r2SCAN gives a (110)-oriented AlCoIrMn surface (space group F-43m, no. 216) (8.3 Å thin film) an E_vac − EF of 4.8 eV.
r2SCAN gives Ni2PtPdHf4Si4 (space group Pm, no. 6) a hole conductivity effective mass (directional harmonic mean) of 0.624 m0, a Voigt–Reuss–Hill shear modulus of 79.75 GPa, a Hill-averaged Young's modulus of 205.8 GPa, a ΔH_mix relative to Hf2PtNiSi2 (R3m) and Hf2PdNiSi2 (R3m) of 0.315 meV/atom, a Poisson's ratio (Voigt–Reuss–Hill average) of 0.291 and a longitudinal wave velocity of the polycrystalline aggregate of 5.195 km s⁻¹.
SCAN+rVV10 gives a substitutional Ga impurity at the Ni site in L12 Ni3Pt (space group Pm-3m, no. 221) (substitution level 1/24) a density of states N(E) averaged over approximately EF ± 0.4 eV of 1.055 states/eV per atom, a spin polarization P close to the Fermi level of -68.56 %, a total magnetic moment per cell of 21.7 Bohr magnetons and a max. atomic spin moment ms of 0.937 Bohr magnetons.
LDA predicts that a neutral Sb vacancy in Zr2Sb (space group I4/mmm) (30-atom cell) has a density of states N(E) averaged over approximately EF ± 0.4 eV of 0.776 states/eV per atom.
Hartree-Fock gives Sr2SeI2 (space group C2/m) a calculated band gap of 9.7 eV.
SCAN predicts that a (110)-oriented AcOH surface (space group F-43m, no. 216) (6.2 Å thin film) has an ionization potential of 4.2 eV.
r2SCAN predicts that HfZr3Cr2Mn6 (space group R3m) (remark: doubtful: it includes the strain energy of another functional's geometry) has an enthalpy of formation of -0.1 eV/atom.
HSEsol+SOC gives a (10-10)-oriented Na3Sr3Sb2Bi surface (space group P-62m, no. 189) (21.3 Å thin film) a calculated Eg (direct) of 0.630 eV.
optPBE-vdW gives a substitutional Bi impurity at the As site in CaSr2NAs (space group Imma, no. 74) (substitution level 1/8) (remark: doubtful: it includes the strain energy of another functional's geometry) a substitution energy E_sub of 0.4 eV.
HSE06+D3(BJ) predicts that a free-standing 2D crystal of CoO2 (space group R-3m, no. 166) (N = 2 layers) has a max. atomic spin moment ms of 1.083 Bohr magnetons.
LDA predicts that a neutral vacancy on the In sublattice (4-fold site) in In4BiCuSe8 (space group R3m, no. 160) (28-atom host supercell) (remark: doubtful) has a total magnetic moment per cell of 0.001 Bohr magnetons and a max. atomic spin moment ms of 0.000 Bohr magnetons.
GAM gives SnCa2S2O2 (space group Pbam, no. 55) (remark: doubtful: it includes the strain energy of another functional's geometry) a ΔH_mix relative to Ca2SnO4 (Pbam) and Ca2SnS4 (Pbam) of 170.7 meV/atom.
r2SCAN+D3(BJ) gives a substitutional Ta impurity at the Mo site in Mo2Nb2O11 (space group R-3m, no. 166) (substitution level 1/4) a substitution energy E_sub of 0.1 eV.
TM predicts that a neutral vacancy on the N sublattice in NiRhLa2B2N2 (space group P-4m2, no. 115) (32-atom host supercell) has a density of states N(E) averaged over approximately EF ± 0.4 eV of 0.343 states/eV per atom.
r2SCAN predicts that a neutral vacancy on the Pd sublattice in PdFe3Ti4 (space group P4/mmm, no. 123) (32 atoms per supercell, pure elements as reference) (remark: doubtful) has an E_f of 2.1 eV.
vdW-DF2 predicts that a (11-20)-oriented NaF3 surface (space group R-3m, no. 166) (7.4 Å thin film) has an ionization potential of 8.5 eV.